{"compound": "amorphous Zr61Si39 oxide", "method": "r²SCAN+rVV10", "remark": "a learned potential made the glass", "high-frequency dielectric constant": 3.59, "static dielectric constant (electronic + ionic)": 14.0}
{"compound": "NbTaOx glass (Nb:Ta = 83:17)", "method": "r²SCAN+rVV10", "remark": "a learned potential made the glass", "average Born effective charge of Nb [e]": 6.44, "average Born effective charge of O [e]": -2.56, "average Born effective charge of Ta [e]": 6.51}
{"compound": "hafnium silicon zirconium oxynitride glass (Hf0.82Si0.13Zr0.05O0.918N0.721)", "method": "DFT-r2SCAN", "remark": "a learned potential made the glass", "total dielectric constant (electronic + ionic)": 21.835}
{"compound": "amorphous Sc2O3", "system": "Ga on Sc's site", "method": "DFT-HSE06", "remark": "this method failed its lab check; a learned potential made the glass", "standard deviation of the (+1/0) charge transition level above the VBM across sites [eV]": 0.13, "standard deviation of the (0/-1) charge transition level above the VBM across sites [eV]": 0.20, "standard deviation of the (-1/-2) charge transition level above the VBM across sites [eV]": 0.55, "standard deviation of the (0/-2) charge transition level above the VBM across sites [eV]": 0.35}